At the r2SCAN meta-GGA level, Y$_3$Rh$_2$IrIn$_3$ [P$\bar{6}$2m, #189] shows an average partial charge on yttrium by Bader partitioning of 1.68 e, an average partial charge on rhodium by Bader partitioning of -1.67 e, an average partial charge on iridium by Bader partitioning of -1.72 e and an average partial charge on indium by Bader partitioning of 0.01 e. According to r2SCAN meta-GGA, Sc3Au2Al4 [C2/m] has a bulk modulus B of 93 GPa. At the r2SCAN meta-GGA level, Rb$_2$KIrF$_6$ [Fm$\bar{3}$m, #225] shows a formation energy from the elements of -2.52 eV atom⁻¹. According to r2SCAN meta-GGA, ScHf2Co4Si4 [Immm] has a bulk modulus B of 176 GPa.